Computed values

optB86b-vdW on r²SCAN geometries predicts that Li diffusing by the vacancy mechanism in Ti3SiC2 (P63/mmc) (on the Si sublattice, in a pair with one Si vacancy) (remark: not checked against measurements; activation energies built on it missed their lab check) has a migration barrier within the (001) plane of 0.85 eV and an energy of the highest solute–vacancy exchange transition state above the lowest-energy solute–vacancy pair of 0.82 eV.